Computed values

Experiment gives PbSe (Fm-3m) a band gap of 0.28 eV (300 K). rock-salt PbSe [Fm-3m] was studied in r2SCAN, where its theoretical widest gap near the Fermi level equals 0.664 eV and its theoretical gap between filled and empty levels equals 0.664 eV. When HgSe (F-43m) is measured, the band gap is 0.0 eV (zero-gap material). Within HISS, tiemannite (mercuric selenide) is found to have a theoretical widest gap near the Fermi level of 0.215 eV and a theoretical gap between filled and empty levels of 0.215 eV. Within PBEsol+D3(BJ), the (10-10) surface of MgAu4Zn2Al [R-3m] (5.2 Å film) (remark: doubtful) is found to have a density of states within about 0.2 eV of the Fermi level of 0.275 states/eV per atom. Within r2SCAN, monoclinic LaY5C3Se3 [Cm] is found to have a volume of 21 Å³ per atom. monoclinic ScBiS2 (010) [C2/c] (slab thickness = 9.1 Å) was studied in HSE06, where its theoretical band gap equals 0.0 eV. A neutral vacancy on the hafnium sublattice (V_Hf) (next to 6 N) in trigonal Hf2Nb4CN5 [P3m1] (48-atom supercell, referenced to the pure elements) was studied in r2SCAN, where its formation energy equals 2.3 eV. Within r2SCAN+D3(BJ)-ATM, a neutral tin-on-palladium antisite defect (Sn_Pd) in orthorhombic Sr5Pd2Sn [Fmmm] (32-atom supercell, referenced to the pure elements) is found to have a formation energy of -0.4 eV. A (110)-cut slab of MnRhTe (approximately 11 Å thick, indexed in the ordered unit cell, with Cd on the outermost Mn sites) was studied in r2SCAN, where its work function equals 4.4 eV. Within PBEsol, orthorhombic SnPtO4 (100) [Cmmm] (slab thickness = 6.5 Å) is found to have a surface energy of 1.4 J/m². Within BEEF-vdW, monoclinic Sn2Te5 (010) [C2/m] (slab thickness = 10.7 Å) is found to have a theoretical smallest direct gap of 0.475 eV. Within HSE06, the (11-20) surface of Pt3CuAl6 [P3m1] (8.4 Å film) (remark: doubtful: it includes the strain energy of another functional's geometry) is found to have a surface energy of 1.5 J/m². orthorhombic Rb2VCl3F [Immm] was studied in BEEF-vdW (remark: not the ground state), where its largest spin moment on one atom equals 2.665 μB.